Calculated properties

- BaSe2S [P-421m]: DD-r²SCANH with spin-orbit coupling calculated band gap E_g 2.2 eV
- V2SiO7 [Pa-3]: HSE06 hybrid DFT calculated band gap E_g 3.9 eV
- trigonal K₂SO₃ [P-3m1]: HSE06 hybrid DFT calculated band gap E_g 6.3 eV
- orthorhombic AgLa₅Te₄ [Immm]: HSE06 hybrid DFT calculated band gap E_g 0.0 eV
- rhombohedral Ga₄CdAs₄S [R3m]: r²SCAN+rVV10 calculated band gap E_g 0.9 eV
- monoclinic Ba₃GeCl₂ [C2/m]: r²SCANh calculated band gap E_g 0.6 eV
- rhombohedral PtPd₃Rb₂O₆ [R-3m]: GW (G0W0@r²SCAN) calculated band gap E_g 2.6 eV
- Ba4YbSn11O16 [Pm], no spin: r²SCANh calculated band gap E_g 0.9 eV